Simulation summary

QSGW with the vertex run on inverse perovskite LiBaH3 finished: quasiparticle band gap from QSGW including vertex corrections = 4.32 eV, minimum direct band gap from QSGW with vertex corrections = 4.72 eV